Computed values

[r2SCAN+rVV10] hexagonal wurtzite Al₀.₆₇Sc₀.₃₃N(0001) slab between the Ir-terminated (001) surfaces of two IrAl electrodes shorted together, 8 cation planes thick, ordered alloy with zigzag chains of the rarer cation, CsCl-type IrAl strained to fit the film, abrupt single-domain model, polarized from bottom to top, with one N moved from the film's outermost layer into the electrode at the top interface, one per 83 Å², neutral cell, planes counted from the interface that the polarization points away from (remark: not checked against measurements; the electrode is strained by up to 5.7%): defect-induced band shift in cation layer 7 with respect to the Fermi level = 0.03 eV, defect-induced band shift in cation layer 8 with respect to the Fermi level = 0.10 eV
[r2SCAN+rVV10] a shorted capacitor of wurtzite Al0.67Sc0.33N (0001) between Mo(110) electrodes, 8 cation planes thick, ordered alloy with zigzag chains of the rarer cation, bcc Mo strained to fit the film, abrupt single-domain model, polarized from bottom to top, with one N moved from the film's outermost layer into the electrode at the top interface, one per 83 Å², neutral cell, planes counted from the interface that the polarization points away from (remark: not checked against measurements): defect-induced band shift in cation layer 7 with respect to the Fermi level = -0.26 eV, defect-induced band shift in cation layer 8 with respect to the Fermi level = -0.22 eV
[r2SCAN+rVV10] w-AlN(0001) parallel-plate capacitor (IrAl(110) plates, shorted, V = 0), 8 cation planes thick, CsCl-type IrAl strained to fit the film, abrupt single-domain model, polarized from bottom to top, with one N vacancy in the outermost layer at the bottom interface, one per 83 Å², neutral cell, planes counted from the interface that the polarization points away from (remark: not checked against measurements; the electrode is strained by up to 5.8%; an electrode reconstructed): defect-induced band shift in cation layer 7 with respect to the Fermi level = 0.01 eV, defect-induced band shift in cation layer 8 with respect to the Fermi level = 0.02 eV
[r2SCAN+rVV10] shorted metal-ferroelectric-metal structure of Pca2_1 ZrO₂(001) with Pt(110) as top and bottom electrodes, 8 cation planes thick, fcc Pt strained to fit the film, abrupt single-domain model, polarization counted from cubic fluorite, polarized from bottom to top, with one O moved from the film's outermost layer into the electrode at the top interface, one per 80 Å², neutral cell, planes counted from the interface that the polarization points away from (remark: not checked against measurements; the electrode is strained by up to 5.3%; an electrode reconstructed; the defect may be spread over several sites): defect-induced band shift in cation layer 7 with respect to the Fermi level = -0.06 eV, defect-induced band shift in cation layer 8 with respect to the Fermi level = -0.09 eV